{"formula": "rhombohedral WSeS", "sg": "R3m", "xc": "vdW-DF3-opt2", "sliding energy barrier [meV/Å^2]": 2.28}
{"formula": "trigonal TiTe₂", "sg": "P-31c", "xc": "r2SCAN+rVV10", "sliding energy barrier [meV/Å^2]": 0.38, "interlayer sliding barrier (at the harder gap if there are two) [meV/Å^2]": 0.38}
{"formula": "rhombohedral LiTiV₂F₁₅", "sg": "R3c", "xc": "r2SCAN+U+rVV10", "sliding energy barrier [meV/Å^2]": 1.31}
{"formula": "3R-TaS2", "sg": "R3m", "xc": "optB88-vdW", "sliding energy barrier [meV/Å^2]": 1.32, "interlayer sliding barrier (at the harder gap if there are two) [meV/Å^2]": 1.32}
{"formula": "stibnite-type Bi₂S₃", "xc": "r2SCAN+rVV10", "sliding energy barrier [meV/Å^2]": 7.11, "interlayer sliding barrier (at the harder gap if there are two) [meV/Å^2]": 7.11}
{"formula": "rhombohedral BiGeSe₂I", "sg": "R3m", "xc": "r2SCAN+D4", "sliding energy barrier [meV/Å^2]": 1.25}
{"formula": "monoclinic CoCr₃Cl₁₂", "sg": "C2/m", "xc": "r2SCAN+U+rVV10", "sliding energy barrier [meV/Å^2]": 0.99}
{"formula": "hexagonal Ba₂Ir", "sg": "P6₃/mmc", "xc": "r2SCAN+rVV10", "sliding energy barrier [meV/Å^2]": 0.43, "interlayer sliding barrier (at the harder gap if there are two) [meV/Å^2]": 0.43}